DFT results

[EAM (force field)] TiW3 (Fm-3m): mixing energy relative to W and Ti in the Im-3m structure = 165.9 meV per atom